Simulation summary

compound  space group  system  functional  remark  E_form [eV]
VPt2Se4Te2  C2/m  neutral copper interstitial defect (Cu_i), 27-atom cell, from the pure elements  optB88-vdW  doubtful: it includes the strain energy of another functional's geometry  0.61
YRhAl4Ge2  R-3m  neutral Ge vacancy, 32-atom cell, from the pure elements  DFT (LDA)  doubtful: it includes the strain energy of another functional's geometry  2.33
CaLaPt2Ni6B2  P6/mmm  neutral nickel-on-boron antisite defect (NiB), 36-atom cell, from the pure elements  PET-OMat-S (machine-learned potential)  -  2.78
La2Pd6BSn  C2/m  neutral lanthanum self-interstitial (La_i), 30-atom cell, from the pure elements  DFT (r2SCAN)  -  -0.09
In2Al2PSb3  P-4m2  neutral vacancy on the phosphorus sublattice (VP), 32-atom cell, from the pure elements  DFT (r2SCAN)  -  2.64
uranium trialuminide  Pm-3m  neutral uranium self-interstitial (U_i), 32-atom cell, U-rich  DFT (r2SCAN)  doubtful: it includes the strain energy of another functional's geometry  1.48
CaLa3Se4  Pm-3m  neutral lanthanum-on-calcium antisite defect (LaCa), 32-atom cell, from the pure elements  DFT-PBEsol  -  -0.17
Ba4BiSe2  I4_1/amd  neutral bismuth self-interstitial (Bi_i), 28-atom cell, from the pure elements  r²SCAN+SOC  -  -1.67
WCrFeAl  F-43m  neutral Cr-on-Al antisite, 32-atom cell, from the pure elements  DFT-PBEsol  -  0.18
Rb2MgCdF6  Fm-3m  neutral F vacancy, 30-atom cell, from the pure elements  r²SCAN+D4  doubtful: it includes the strain energy of another functional's geometry  5.81
CaScSe2  P4/nmm  neutral C interstitial, 32-atom cell, from the pure elements  hybrid DFT (HSE06)  doubtful: it includes the strain energy of another functional's geometry  1.84
InCrS3  -  neutral chromium-on-indium antisite defect (CrIn) in a sheet, 20-atom cell, from the pure elements  vdW-DF2  doubtful: it includes the strain energy of another functional's geometry  -0.27
MnPd6Al  P4/mmm  neutral carbon interstitial defect (C_i), 32-atom cell, from the pure elements  DFT-PBEsol  -  0.96
W2RuPt  I4/mmm  neutral platinum-on-tungsten antisite defect (PtW), 32-atom cell, from the pure elements  AM05  doubtful: it includes the strain energy of another functional's geometry  0.12
Ca6Ag16N  Im-3m  neutral calcium self-interstitial (Ca_i), 46-atom cell, from the pure elements  DFT (LDA)  doubtful: it includes the strain energy of another functional's geometry  1.60
Sr2ZnAsBi  P2_1/m  neutral zinc-on-strontium antisite defect (ZnSr) (3-fold site), 30-atom cell, from the pure elements  DFT-PBEsol  doubtful: it relaxed to a cell whose proportions differ from the given one's by over 8%  2.44
ordered Zr0.4Ti0.6N  Immm  neutral titanium-on-zirconium antisite defect (TiZr), 50-atom cell, from the pure elements  DFT (r2SCAN)  -  -0.12
barium manganite  R3m  neutral vacancy on the oxygen sublattice (VO) (site 1 of 3), 30-atom cell, from the pure elements  optPBE-vdW  doubtful: it includes the strain energy of another functional's geometry  3.68
HfZr5N6  P-6m2  neutral vacancy on the zirconium sublattice (VZr) (site 3 of 3), 48-atom cell, from the pure elements  DFT (r2SCAN)  doubtful  4.29
YSb4Te7  P-3m1  neutral H interstitial, 36-atom cell, from the pure elements  MACE-MPA-0 (machine-learned potential)  doubtful: it includes the strain energy of another functional's geometry  0.36
Ag5Cu2  C2/m  neutral silver self-interstitial (Ag_i), 35-atom cell, Cu-rich  DFT-PBEsol  doubtful: a label or description may not fit the structure that was computed  2.72
Cd6S2SeTe3  P3m1  neutral Se-on-Te antisite (site 2 of 3), 36-atom cell, from the pure elements  WC  doubtful: it includes the strain energy of another functional's geometry  -0.37
Pd2AuAgSn4  P2/m  neutral gold-on-tin antisite defect (AuSn) (next to 1 Ag, 2 Au and 3 Pd), 32-atom cell, from the pure elements  GAM  doubtful: it includes the strain energy of another functional's geometry  0.55
Y3CoAlS7  P6_3  neutral vacancy on the yttrium sublattice (VY), 24-atom cell, from the pure elements  hybrid DFT (HSE06)  doubtful: it includes the strain energy of another functional's geometry  7.68
In3Ga4Sb7  I-4m2  neutral vacancy on the antimony sublattice (VSb) (site 2 of 4), 28-atom cell, from the pure elements  DFT-PBEsol  -  2.07
Sc2Cu2Bi  P4/mbm  neutral scandium-on-bismuth antisite defect (ScBi), 30-atom cell, from the pure elements  DFT-PBEsol  -  0.81
Hf4C3O  Cmmm  neutral C interstitial, 32-atom cell, from the pure elements  PET-OMAD-S (machine-learned potential)  -  4.20
Sc5Se4S  Immm  neutral Se vacancy (site 2 of 2), 30-atom cell, from the pure elements  r²SCAN+SOC  doubtful: it includes the strain energy of another functional's geometry  3.97
Y4Rh3Pd  P4/mmm  neutral palladium-on-rhodium antisite defect (PdRh) (site 2 of 3), 32-atom cell, from the pure elements  DFT (r2SCAN)  -  -0.04
ordered AlP0.25As0.75  I-42m  neutral aluminum-on-phosphorus antisite defect (AlP), 64-atom cell, from the pure elements  WC  doubtful: it includes the strain energy of another functional's geometry  4.20
ordered Cd0.8Hg0.2Te  Cm  neutral mercury-on-tellurium antisite defect (HgTe) (site 5 of 5), 30-atom cell, from the pure elements  DFT-PBEsol  -  2.15
CsLuTe2  R-3m  neutral tellurium self-interstitial (Te_i), 28-atom cell, from the pure elements  DFT (r2SCAN)  -  1.74